Calculated properties

Formula	Case	Theory	Remark	Reaction energy of filling the O vacancy (negative if favourable) (from ½N2, charge 0 when empty and -1 when filled, Fermi level at the conduction band minimum) [eV]	Reaction energy of filling the O vacancy (negative if favourable) (from ½N2, charge +2 when empty and -1 when filled, Fermi level at the conduction band minimum) [eV]
single N-for-O substitution in a low-density model of amorphous InGaZnO4 at 5.53 g/cm³	parent site O, CN = 4: Ga (1.90 Å), In (2.25, 2.25, 2.32 Å)	HSE06 (relaxed in HSE06)	a learned potential made the glass; not checked against measurements, and a related check on crystals missed; one site in one model	1.86	1.10